Computed values

At the optB88-vdW level, a Bi substitutional on Te (Bi<sub>Te</sub>) in AuSbTe<sub>2</sub> (space group Cmmm, #65) (1 out of 16) (remark: doubtful: it includes the strain energy of another functional's geometry) shows a ΔE<sub>sub</sub> of -0.04 eV.